At the HSE level, cubic Cs3AsF6 [Fm-3m] shows a calculated VBM–CBM gap of 5.44 eV.